First-principles data

Calculations on the dissociation step *RuCl₂(CO)₃ → *RuCl₂(CO)₂ + *CO on B/Ru(0001) with 23.6 B atoms per nm² already on the surface (cell cross-section 1.02 nm^2) with harmonic transition-state theory on r²SCAN+rVV10//rev-vdW-DF2 (remark: the same calculation in rev-vdW-DF2 missed its lab check on clean surfaces' barriers; the layer has a lower arrangement that the search missed; the barrier may be too high, as the path starts above the reactants' lowest state; the saddle has no imaginary mode on a rigid slab; the search may have missed a lower arrangement of the layer; a lower path, on which other bonds change too, may exist; may be too fast, as any rise to the separated fragments isn't counted) yield a log10 of the probability of reaction per surface impingement from the gas at 300 °C of 0.0.

With harmonic transition-state theory on optB88-vdW//rev-vdW-DF2, we obtain for the reaction IrCp(CO)2* → IrCp(CO)* + CO* on Ir(111) precovered with 3.7 NH per nm² (cell cross-section 1.61 nm^2) (remark: the same calculation in rev-vdW-DF2 missed its lab check on clean surfaces' barriers; the layer has a lower arrangement that the search missed; the search may have missed a lower arrangement of the layer; may be too fast, as any rise to the separated fragments isn't counted) a log10(sr) at 300 °C, with sr the reactive sticking coefficient without blocking by the layer of 0.0.